DFT-r2SCAN gives a He interstitial (He_i) in tetragonal Al3Ti (I4/mmm) (in equilibrium with helium at 1 bar, assuming no compound precipitates) (remark: not checked against measurements) a log₁₀ c_eq (dissolved He atoms per host atom, T = 100 °C) of -54.6, a log₁₀ c_eq (dissolved He atoms per host atom, T = 400 °C) of -33.2 and a log₁₀ c_eq (dissolved He atoms per host atom, T = 800 °C) of -23.3. PBEsol on rescaled r²SCAN geometries predicts that He bound to a monovacancy in cubic W (Pm-3n) (the lowest of the inequivalent W sites, vacancies in equilibrium, under 1 bar of He, if no compound forms) (remark: not checked against measurements) has a log₁₀ c_eq (dissolved He atoms per host atom, T = 100 °C) of -80.6, a log₁₀ c_eq (dissolved He atoms per host atom, T = 400 °C) of -47.4 and a log₁₀ c_eq (dissolved He atoms per host atom, T = 800 °C) of -32.0.